At the LDA level, the Zr(Y) defect (site 2 of 2) in Y3SnTe2 (C2/m) (substitution level 1/15) (remark: doubtful: it includes the strain energy of another functional's geometry) shows a substitutional energy of 1.46 eV. According to SevenNet-0 (machine-learned potential), the S(Se) defect in α-copper indium diselenide (substitution level 1/16) has a substitutional energy of -0.08 eV. At the r2SCAN+SOC level, Re substituting for W in WTi3C4 (I4/mmm) (1 in 4) (remark: doubtful: it includes the strain energy of another functional's geometry) shows a substitutional energy of 0.93 eV. At the MACE-MPA-0 (machine-learned potential) level, the Sb(Ge) defect in A15-type V3Ge (substitution level 1/8) shows a substitutional energy of 0.94 eV. At the PBEsol level, the Ge(P) defect in AgIn3P2Te2 (P-4m2) (substitution level 1/8) shows a substitutional energy of 0.77 eV. According to r2SCAN+rVV10, the Ta(Ti) defect in L21 TiCu2Al (substitution level 1/8) (remark: doubtful: it includes the strain energy of another functional's geometry) has a substitutional energy of 1.12 eV. At the HSE06 level, the Ag(Mg) defect in double perovskite MgLa2GeO6 (substitution level 1/4) (remark: doubtful: it includes the strain energy of another functional's geometry) shows a substitutional energy of 7.60 eV. According to r²SCAN, the B(C) defect in K2MgC2O6 (R-3m) (substitution level 1/8) has a substitutional energy of -0.83 eV. According to r2SCAN+rVV10, the Pd(Sn) defect in alpha-tin (Fd-3m) (substitution level 1/32) (remark: doubtful) has a substitutional energy of 0.84 eV. At the r2SCAN+rVV10+SOC level, the Ag(Zn) defect in kesterite CZTS (substitution level 1/4) (remark: doubtful: it includes the strain energy of another functional's geometry) shows a substitutional energy of 1.69 eV. According to SevenNet-0 (machine-learned potential), the In(Cd) defect (site 1 of 4) in Mg3Cd4S6Se (Cm) (substitution level 1/8) has a substitutional energy of -0.04 eV. At the HSE06 level, Cl substituting for S (site 5 of 7) in Cd5Zn3S7Se (P3m1) (1 in 21) (remark: doubtful: it includes the strain energy of another functional's geometry) shows a substitutional energy of 1.25 eV.